Co6Zn3Si2Ge (Cmmm, no. 65) ((001) biaxial strain, ε = +2%) was studied in SevenNet-0 (machine-learned potential), where its strain energy Es equals 4.438 meV atom⁻¹ and its half-trace of the in-plane stress tensor (compression negative) equals 3.091 GPa.
Zr4Rh4Bi3Sb (P-43m) was studied in DFT-r2SCAN, where its hole effective mass (harmonic mean over directions) equals 0.357 mₑ, its frequency of the highest optical mode at Γ in the computed cell equals 209.1 cm⁻¹ and its mixing energy relative to ZrRhSb and ZrRhBi in the F-43m structure equals 1.422 meV atom⁻¹.
Y2C (Cmcm, no. 63) was studied in DFT-r2SCAN, where its density of states N(E) averaged over approximately EF ± 0.2 eV equals 0.736 states/eV per atom and its energy difference ΔE with respect to the R-3m phase equals 87.35 meV atom⁻¹.
ordered NbAs0.5P0.5 (Cm, no. 8) was studied in r2SCAN+rVV10, where its E_form equals -0.97 eV atom⁻¹.
Within r2SCAN+D3(BJ), ScBrCl2 (P1, no. 1) is found to have a density of 2.962 g/cm^3, an average nearest-neighbor distance of 2.526 Å, a cell parameter a of 6.426 Å, a lattice constant b of 6.446 Å, a c lattice constant of 7.024 Å and a mean Br–neighbor distance (2 nearest neighbors) of 2.637 Å.
Within DFT-PBEsol, HfSeTe (P-3m1, no. 164) is found to have a density of states N(E) averaged over approximately EF ± 0.2 eV of 0.243 states/eV per atom.
Within MACE-MPA-0 (machine-learned potential), RuGa2 (Fddd, no. 70) ((001) biaxial strain, ε = +1.5%) is found to have a strain energy Es of 4.763 meV atom⁻¹ and a half-trace of the in-plane stress tensor (compression negative) of 3.433 GPa.
Within r2SCAN+D3(BJ)-ATM+SOC, In3GaP3Sb (Cm) is found to have an E_form of -0.28 eV atom⁻¹.
ordered Ge0.5Si0.5O2 (I41md, no. 109) (uniaxial ε_[110] = +2%, ε⊥ = 0) was studied in GW (G₀W₀@r2SCAN), where its calculated energy gap equals 5.83 eV.
ScTiNi4 (F-43m, no. 216) was studied in AM05 (remark: doubtful: it includes the strain energy of another functional's geometry), where its E_form equals -0.42 eV atom⁻¹.
Within optB88-vdW, Ba3InO4F (I4/mcm, no. 140) (remark: doubtful: it includes the strain energy of another functional's geometry) is found to have an E_form of -2.84 eV atom⁻¹.
Within MACE-MPA-0 (machine-learned potential), Cs2LuAgBr6 (Fm-3m) is found to have a bulk modulus of 21 GPa.
LaCoSb2 (P4/nmm, no. 129) was studied in DFT-r2SCAN, where its cell parameter a equals 4.426 Å, its c lattice constant equals 10.09 Å, its density equals 7.415 g/cm^3 and its average nearest-neighbor distance equals 2.874 Å.
Within DFT-HSE06, ordered PbSi0.5Ge1.5 (Imm2, no. 44) is found to have an E_form of 0.25 eV atom⁻¹.
Within PBEsol+U+SOC, Y3As2Bi (P-3m1, no. 164) is found to have a calculated energy gap of 0.00 eV.
Within AM05, V2Ag5Au3 (Amm2, no. 38) (remark: doubtful: it includes the strain energy of another functional's geometry) is found to have an E_form of 0.14 eV atom⁻¹.